Mg2Au2SbAs (space group Pm) by r2SCAN meta-GGA -> electrons per atom (filled shells, Au 5d) 9.7, band centre from the Fermi level (filled shells, Au 5d) -6.02 eV, electrons per atom (filled shells, Sb 5s) 1.8, band centre from the Fermi level (filled shells, Sb 5s) -10.39 eV, electrons per atom (filled shells, Sb 5p) 4.2, band centre from the Fermi level (filled shells, Sb 5p) -4.02 eV
Sr2Ni4Sb3As (space group P-4m2) by r2SCAN meta-GGA -> electrons per atom (filled shells, Ni 3d) 9.0, band centre from the Fermi level (filled shells, Ni 3d) -1.77 eV, electrons per atom (filled shells, Sb 5s) 1.7, band centre from the Fermi level (filled shells, Sb 5s) -9.90 eV, electrons per atom (filled shells, Sb 5p) 3.9, band centre from the Fermi level (filled shells, Sb 5p) -3.42 eV
La2IrPd3Sb4 (space group P-4m2) by r2SCAN meta-GGA -> electrons per atom (filled shells, La 5d) 2.1, band centre from the Fermi level (filled shells, La 5d) -2.50 eV, electrons per atom (filled shells, La 4f) 0.2, band centre from the Fermi level (filled shells, La 4f) -1.77 eV, electrons per atom (filled shells, Ir 5d) 8.2, band centre from the Fermi level (filled shells, Ir 5d) -2.51 eV
SrLa2Rh2 (space group C2/m) by r2SCAN meta-GGA -> electrons per atom (filled shells, La 5d) 2.1, band centre from the Fermi level (filled shells, La 5d) -2.07 eV, electrons per atom (filled shells, La 4f) 0.2, band centre from the Fermi level (filled shells, La 4f) -2.11 eV, electrons per atom (filled shells, Rh 4d) 8.5, band centre from the Fermi level (filled shells, Rh 4d) -2.31 eV
CoGa2Al6 (space group Immm) by r2SCAN meta-GGA -> electrons per atom (filled shells, Co 3d) 8.1, band centre from the Fermi level (filled shells, Co 3d) -1.97 eV, electrons per atom (filled shells, Ga 4s) 1.0, band centre from the Fermi level (filled shells, Ga 4s) -7.20 eV, electrons per atom (filled shells, Ga 4p) 2.6, band centre from the Fermi level (filled shells, Ga 4p) -3.59 eV
SrMgRu2Ge2 (space group P4mm) by r2SCAN meta-GGA -> electrons per atom (filled shells, Ru 4d) 7.7, band centre from the Fermi level (filled shells, Ru 4d) -2.07 eV, electrons per atom (filled shells, Ge 4s) 1.5, band centre from the Fermi level (filled shells, Ge 4s) -8.87 eV, electrons per atom (filled shells, Ge 4p) 3.1, band centre from the Fermi level (filled shells, Ge 4p) -3.03 eV
Li3AlGeO5 (space group Pna21) by r2SCAN meta-GGA -> electrons per atom (filled shells, O 2p) 5.2, band centre from the valence band top (filled shells, O 2p) -1.94 eV
KTl(SeH)2 (space group I4/m) by r2SCAN meta-GGA -> electrons per atom (filled shells, K 3p) 6.0, band centre from the valence band top (filled shells, K 3p) -13.57 eV, electrons per atom (filled shells, Tl 6s) 1.9, band centre from the valence band top (filled shells, Tl 6s) -4.30 eV, electrons per atom (filled shells, Tl 6p) 1.0, electrons per atom (filled shells, H 1s) 0.6
AgPdTe (space group F-43m) by r2SCAN meta-GGA -> electrons per atom (filled shells, Ag 4d) 9.9, band centre from the Fermi level (filled shells, Ag 4d) -4.26 eV, electrons per atom (filled shells, Pd 4d) 9.4, band centre from the Fermi level (filled shells, Pd 4d) -2.86 eV, electrons per atom (filled shells, Te 5s) 1.8, band centre from the Fermi level (filled shells, Te 5s) -11.88 eV
Cs2CaP2O6 (space group R-3m) by r2SCAN meta-GGA -> electrons per atom (filled shells, Cs 5p) 5.9, band centre from the valence band top (filled shells, Cs 5p) -6.60 eV, electrons per atom (filled shells, P 3p) 1.5, band centre from the valence band top (filled shells, P 3p) -5.19 eV, electrons per atom (filled shells, O 2p) 5.1, band centre from the valence band top (filled shells, O 2p) -2.78 eV
Zn4AsNBr2 (space group I-4) by r2SCAN meta-GGA -> electrons per atom (filled shells, Zn 3d) 10, band centre from the valence band top (filled shells, Zn 3d) -6.07 eV, electrons per atom (filled shells, As 4s) 1.8, band centre from the valence band top (filled shells, As 4s) -10.08 eV, electrons per atom (filled shells, As 4p) 4.6, band centre from the valence band top (filled shells, As 4p) -1.50 eV
Ti4GeC2S (space group P-6m2) by r2SCAN meta-GGA -> electrons per atom (filled shells, Ti 3d) 2.9, band centre from the Fermi level (filled shells, Ti 3d) -2.95 eV, electrons per atom (filled shells, Ge 4s) 1.5, band centre from the Fermi level (filled shells, Ge 4s) -8.74 eV, electrons per atom (filled shells, Ge 4p) 2.9, band centre from the Fermi level (filled shells, Ge 4p) -3.11 eV
PbAlIrO6 (space group P-31c) by r2SCAN meta-GGA -> electrons per atom (filled shells, Pb 6s) 1.1, band centre from the Fermi level (filled shells, Pb 6s) -7.82 eV, electrons per atom (filled shells, Pb 6p) 0.9, band centre from the Fermi level (filled shells, Pb 6p) -5.15 eV, electrons per atom (filled shells, Al 3p) 0.6, band centre from the Fermi level (filled shells, Al 3p) -5.19 eV
MgZn2Al6 (space group C2/m) by r2SCAN meta-GGA -> electrons per atom (filled shells, Zn 3d) 9.9, band centre from the Fermi level (filled shells, Zn 3d) -7.84 eV, electrons per atom (filled shells, Al 3p) 2.4, band centre from the Fermi level (filled shells, Al 3p) -4.27 eV
C8H4Cu2IN5 (space group C2/c) by r2SCAN+rVV10 -> electrons per atom (filled shells, Cu 3d) 9.7, band centre from the valence band top (filled shells, Cu 3d) -1.23 eV, electrons per atom (filled shells, C 2p) 2.5, band centre from the valence band top (filled shells, C 2p) -6.09 eV, electrons per atom (filled shells, N 2p) 3.1, band centre from the valence band top (filled shells, N 2p) -5.94 eV
ScFeRh2Sb2 (space group Pmn21) by r2SCAN meta-GGA -> electrons per atom (filled shells, Sc 3d) 1.8, band centre from the Fermi level (filled shells, Sc 3d) -2.09 eV, electrons per atom (filled shells, Fe 3d) 6.5, band centre from the Fermi level (filled shells, Fe 3d) -3.36 eV, electrons per atom (filled shells, Rh 4d) 8.5, band centre from the Fermi level (filled shells, Rh 4d) -2.83 eV
Na3Sr2EuBiSb2 (space group Amm2) by r2SCAN+rVV10 -> electrons per atom (filled shells, Eu 5d) 1.4, electrons per atom (filled shells, Eu 4f) 7.0, band centre from the valence band top (filled shells, Eu 4f) -0.14 eV, electrons per atom (filled shells, Bi 6s) 1.7, band centre from the valence band top (filled shells, Bi 6s) -10.65 eV, electrons per atom (filled shells, Bi 6p) 4.6
Li2AuVO2 (space group P-3m1) by r2SCAN meta-GGA -> electrons per atom (filled shells, Au 5d) 9.8, band centre from the Fermi level (filled shells, Au 5d) -4.71 eV, electrons per atom (filled shells, V 3d) 3.3, band centre from the Fermi level (filled shells, V 3d) -2.88 eV, electrons per atom (filled shells, O 2p) 5.1, band centre from the Fermi level (filled shells, O 2p) -5.49 eV
KPd2Sb2 (space group C2/m) by r2SCAN+rVV10 -> electrons per atom (filled shells, K 3p) 6.0, band centre from the Fermi level (filled shells, K 3p) -14.47 eV, electrons per atom (filled shells, Pd 4d) 9.4, band centre from the Fermi level (filled shells, Pd 4d) -3.32 eV, electrons per atom (filled shells, Sb 5s) 1.7, band centre from the Fermi level (filled shells, Sb 5s) -9.58 eV
Hf4NbIn3 (space group P4/mmm) by r2SCAN meta-GGA -> electrons per atom (filled shells, In 5p) 2.3, band centre from the Fermi level (filled shells, In 5p) -3.11 eV
C15H10Br2O (space group P-1) by r2SCAN+rVV10 -> electrons per atom (filled shells, C 2p) 2.8, band centre from the valence band top (filled shells, C 2p) -4.42 eV, electrons per atom (filled shells, H 1s) 0.7, band centre from the valence band top (filled shells, H 1s) -5.92 eV, electrons per atom (filled shells, O 2p) 4.7, band centre from the valence band top (filled shells, O 2p) -4.00 eV
K4TlPu3Se8 (space group R-3m) by r2SCAN+rVV10 -> electrons per atom (filled shells, Pu 5f) 5.2, band centre from the Fermi level (filled shells, Pu 5f) -1.19 eV, electrons per atom (filled shells, Se 4p) 4.7, band centre from the Fermi level (filled shells, Se 4p) -2.30 eV
C17H15BrO2 (space group P21) by r2SCAN+rVV10 -> electrons per atom (filled shells, C 2p) 2.8, band centre from the valence band top (filled shells, C 2p) -5.11 eV, electrons per atom (filled shells, H 1s) 0.7, band centre from the valence band top (filled shells, H 1s) -5.89 eV, electrons per atom (filled shells, O 2p) 4.5, band centre from the valence band top (filled shells, O 2p) -4.00 eV
Y4Rh3Bi8 (space group P-4m2) by r2SCAN+rVV10 -> electrons per atom (filled shells, Bi 6p) 3.3, band centre from the Fermi level (filled shells, Bi 6p) -2.94 eV
Ba8Ga10O5(BO3)12 (space group P-1) by r2SCAN meta-GGA -> electrons per atom (filled shells, B 2p) 1.0, band centre from the valence band top (filled shells, B 2p) -4.24 eV, electrons per atom (filled shells, O 2p) 5.0, band centre from the valence band top (filled shells, O 2p) -2.56 eV
C18H14F2N2Si (space group P-1) by r2SCAN+rVV10 -> electrons per atom (filled shells, C 2p) 2.9, band centre from the valence band top (filled shells, C 2p) -4.18 eV, electrons per atom (filled shells, F 2p) 5.6, band centre from the valence band top (filled shells, F 2p) -4.80 eV
La6IrPt2Br3 (space group C2/m) by r2SCAN+rVV10 -> electrons per atom (filled shells, Pt 5d) 8.8, band centre from the Fermi level (filled shells, Pt 5d) -4.03 eV, electrons per atom (filled shells, Br 4p) 5.4, band centre from the Fermi level (filled shells, Br 4p) -5.92 eV
La3Ge3Br2 (space group C2/m) by r2SCAN+rVV10 -> electrons per atom (filled shells, Ge 4p) 2.7, band centre from the Fermi level (filled shells, Ge 4p) -2.66 eV, electrons per atom (filled shells, Br 4p) 5.3, band centre from the Fermi level (filled shells, Br 4p) -5.18 eV
Sr2Zn4In3Sn (space group P-4m2) by r2SCAN meta-GGA -> electrons per atom (filled shells, Zn 3d) 10, band centre from the Fermi level (filled shells, Zn 3d) -7.53 eV, electrons per atom (filled shells, In 5s) 1.6, band centre from the Fermi level (filled shells, In 5s) -5.63 eV, electrons per atom (filled shells, In 5p) 3.1, band centre from the Fermi level (filled shells, In 5p) -2.31 eV
Y2Pd3CuAl4 (space group P-4m2) by r2SCAN meta-GGA -> electrons per atom (filled shells, Al 3p) 2.3, band centre from the Fermi level (filled shells, Al 3p) -2.82 eV
Rh2Al8Ge (space group C2/m) by r2SCAN meta-GGA -> electrons per atom (filled shells, Rh 4d) 8.5, band centre from the Fermi level (filled shells, Rh 4d) -3.46 eV, electrons per atom (filled shells, Al 3p) 2.0, band centre from the Fermi level (filled shells, Al 3p) -4.36 eV, electrons per atom (filled shells, Ge 4s) 1.3, band centre from the Fermi level (filled shells, Ge 4s) -8.48 eV
La5MgCo2 (space group Immm) by r2SCAN meta-GGA -> electrons per atom (filled shells, La 5d) 2.4, band centre from the Fermi level (filled shells, La 5d) -1.51 eV, electrons per atom (filled shells, La 4f) 0.2, band centre from the Fermi level (filled shells, La 4f) -1.21 eV, electrons per atom (filled shells, Co 3d) 7.9, band centre from the Fermi level (filled shells, Co 3d) -1.60 eV